First-principles data

Calculations on PbSnO3 (R3c, #161) with MACE-MPA-0 (machine-learned potential) yield an isotropic shear modulus μ (Hill approximation) of 57.99 GPa, a Young's modulus E in the Hill approximation of 148.0 GPa, an elastic stiffness c11 of 215.9 GPa, an elastic stiffness c12 of 97.45 GPa, an elastic stiffness c13 of 54.62 GPa and an elastic stiffness c33 of 165.8 GPa.